First-principles data

With r²SCAN, we obtain for La2Pd4AuAs3 (space group P-4m2) a volume-normalized absorption cross section of a small nanosphere in water (400–700 nm) of 18 μm²/μm³ and a volume-normalized absorption cross section of a small nanosphere in water (700–1350 nm) of 7.6 μm²/μm³.

With r²SCAN, we obtain for YbGa2H2 (space group P-3m1) a volume-normalized absorption cross section of a small nanosphere in water (400–700 nm) of 10 μm²/μm³ and a volume-normalized absorption cross section of a small nanosphere in water (700–1350 nm) of 5.8 μm²/μm³.